Computed values

Task: estimate the DFT-LDA result for the (11-20) face of rhombohedral AlAsInP in R3m, No. 160 (8.1 Å thick layer).
Answer: mean distance to the nearest neighbour 2.409 Å, distance between the film's outermost nuclei 7.014 Å and shortest distance between two atoms 2.333 Å

Q: What does DFT (PBE) give for a (111) film of ScPt3 (about 9 Å thick, with Al for the outermost Sc)?
A: The mean distance to the nearest neighbour is 2.719 Å, the height between the outermost atoms is 6.812 Å and the distance from a replaced site to the nearest atom of the rest of the film is 2.697 Å.

Q: What does DFT (PBE) give for the (010) surface of TaNbAsP in Imm2 (8.5 Å film)?
A: The mean distance to the nearest neighbour is 2.531 Å, the distance between the film's outermost nuclei is 7.100 Å and the shortest distance between two atoms is 2.475 Å.

Q: What does DFT (PBE) give for the (11-20) surface of Ga3AlAs3Sb in P3m1 (8.3 Å film)?
A: The mean distance to the nearest neighbour is 2.490 Å, the distance between the film's outermost nuclei is 7.248 Å and the shortest distance between two atoms is 2.442 Å.

Task: estimate the DFT (PBE) result for the (11-20) face of rhombohedral barium strontium fluoride (BaSrF4) in R-3m, No. 166 (4.3 Å thick layer).
Answer: mean distance to the nearest neighbour 2.447 Å, distance between the film's outermost nuclei 2.310 Å and shortest distance between two atoms 2.403 Å

Q: What does DFT (PBE) give for the (11-20) face of trigonal In3P2Sb in P3m1, No. 156 (6.6 Å thick layer)?
A: The mean distance to the nearest neighbour is 2.616 Å, the distance between the film's outermost nuclei is 5.338 Å and the shortest distance between two atoms is 2.543 Å.

Task: estimate the DFT (PBE) result for the (11-20) surface of WC-type MoN in P-6m2 (5.7 Å film).
Answer: mean distance to the nearest neighbour 2.089 Å, distance between the film's outermost nuclei 4.154 Å and shortest distance between two atoms 2.057 Å

Q: What does DFT (PBE) give for the (11-20) face of hexagonal Li-Y-Ga compound LiYGa4 in P-6m2, No. 187 (8.7 Å thick layer)?
A: The mean distance to the nearest neighbour is 2.721 Å, the distance between the film's outermost nuclei is 7.184 Å and the shortest distance between two atoms is 2.599 Å.

Q: What does DFT (PBEsol) give for a (111) thin film of Au-In compound AuIn2 (around 11 angstroms thick, outermost indium swapped out for silicon)?
A: The mean distance to the nearest neighbour is 2.788 Å, the height between the outermost atoms is 8.830 Å and the distance from a replaced site to the nearest atom of the rest of the film is 2.733 Å.

Task: estimate the DFT (PBEsol) result for the (010) surface of Ta2VC3 in Immm (8.7 Å film).
Answer: mean distance to the nearest neighbour 2.078 Å, distance between the film's outermost nuclei 6.667 Å and shortest distance between two atoms 1.964 Å

Task: estimate the DFT (PBEsol) result for the (1 1 0) face of cubic Ti-Co compound TiCo in Pm-3m, No. 221 (12.5 Å thick layer).
Answer: mean distance to the nearest neighbour 2.479 Å, distance between the film's outermost nuclei 10.49 Å and shortest distance between two atoms 2.351 Å

Q: What does DFT (PBEsol) give for the (0 1 0) face of monoclinic scandium aluminum nitride (ScAlN2) in C2/m, No. 12 (7.6 Å thick layer)?
A: The mean distance to the nearest neighbour is 2.019 Å, the distance between the film's outermost nuclei is 6.066 Å and the shortest distance between two atoms is 1.920 Å.

Q: What does DFT (PBEsol) give for the (1 0 1) face of tetragonal Pt-Cu-Al compound PtCuAl4 in P4/mmm, No. 123 (10.1 Å thick layer)?
A: The mean distance to the nearest neighbour is 2.471 Å, the distance between the film's outermost nuclei is 7.893 Å and the shortest distance between two atoms is 2.442 Å.

Q: What does DFT (PBEsol) give for the (0 1 0) face of orthorhombic hafnium zirconium nitride (HfZr4N5) in Immm, No. 71 (4.5 Å thick layer)?
A: The mean distance to the nearest neighbour is 2.206 Å, the distance between the film's outermost nuclei is 2.378 Å and the shortest distance between two atoms is 2.142 Å.

Task: estimate the rev-vdW-DF2 result for a free-standing 2D crystal of monoclinic CrPS4 in C2/m, No. 12 (number of layers: 1).
Answer: mean distance to the nearest neighbour 2.114 Å, height between the outermost atoms 3.677 Å, lattice constant a 7.207 Å and lattice constant b 10.85 Å

Q: What does DFT (PBE) give for the (010) surface of ZrTi2N3 in Immm (6.6 Å film)?
A: The mean distance to the nearest neighbour is 2.108 Å, the distance between the film's outermost nuclei is 4.532 Å and the shortest distance between two atoms is 2.026 Å.

Q: What does PBE+D3(BJ) give for a free-standing 2D crystal of monoclinic molybdenum rhenium selenide (MoReSe4) in C2/m, No. 12 (2L)?
A: The mean distance to the nearest neighbour is 2.514 Å, the height between the outermost atoms is 9.974 Å and the mean spacing of the layers is 6.403 Å.

Q: What does PBE+D3(BJ) give for a free-standing 2D crystal of 3R-NbS2 (4L)?
A: The mean distance to the nearest neighbour is 2.466 Å, the height between the outermost atoms is 20.90 Å and the mean spacing of the layers is 5.921 Å.

Task: estimate the r2SCAN meta-GGA result for the (1 0 1) face of C16 FeZr2 (4.2 Å thick layer).
Answer: mean distance to the nearest neighbour 2.439 Å, distance between the film's outermost nuclei 2.619 Å and shortest distance between two atoms 2.380 Å

Q: What does PBE+D3(BJ) give for a free-standing 2D crystal of trigonal HfSTe in P3m1, No. 156 (4L)?
A: The mean distance to the nearest neighbour is 2.652 Å, the height between the outermost atoms is 22.00 Å and the mean spacing of the layers is 6.254 Å.

Q: What does r²SCAN+D3(BJ) give for a free-standing 2D crystal of orthorhombic magnesium tin oxide (MgSn5O6) in Pmm2, No. 25 (2L)?
A: The mean distance to the nearest neighbour is 2.121 Å, the height between the outermost atoms is 7.167 Å and the mean spacing of the layers is 4.850 Å.

Task: estimate the DFT (PBE) result for the (100) surface of alpha-cristobalite SiO2 in P41212 (10.2 Å film).
Answer: mean distance to the nearest neighbour 1.586 Å, distance between the film's outermost nuclei 9.422 Å and shortest distance between two atoms 1.530 Å

Q: What does DFT (PBEsol) give for the (0 0 1) face of B20 RuSi (9.4 Å thick layer)?
A: The mean distance to the nearest neighbour is 2.401 Å, the distance between the film's outermost nuclei is 7.748 Å and the shortest distance between two atoms is 2.379 Å.

Q: What does DFT (PBEsol) give for the (1 0 0) face of tetragonal AsIn3P2 in I-4m2, No. 119 (4.2 Å thick layer)?
A: The mean distance to the nearest neighbour is 2.502 Å, the distance between the film's outermost nuclei is 4.083 Å and the shortest distance between two atoms is 2.476 Å.